InMe3 adsorbed on Ge(111), with one H on each top Ge atom, coverage 0.80 × 10¹⁴ cm⁻², molecular state; r2SCAN+rVV10 (remark: at best metastable, as a reacted form is lower in r2SCAN+rVV10); shortest In-H bond length between adsorbate and surface: 2.24 Å